First-principles data

[CCSD(T)//ωB97X-D3(BJ)] gaseous [AlH3]2, name: aluminium trihydride dimer (remark: not checked against measurements): electron affinity (adiabatic, anion rearranged) = 0.43 eV, VDE of the anion after isomerisation = 2.30 eV